DFT results

According to DFT-r2SCAN, tetragonal scandium nickel iridium boride ScNiIr₂B (No. 123) has a plasma frequency of 1.68 eV, a rms Fermi velocity of 3.48 ×10⁵ m/s, a resistivity times mean free path of 71.8 ×10⁻¹⁶ Ω m², a lowest plasma frequency of 1.36 eV, a highest plasma frequency of 1.82 eV and a resistivity times mean free path along best axis of 69.7 ×10⁻¹⁶ Ω m².
At the r2SCAN+rVV10 level, C20H14Te2 (C2/c) shows an electrons per atom (filled shells, Te 5p) of 4.0 and a band centre from the valence band top (filled shells, Te 5p) of -1.60 eV.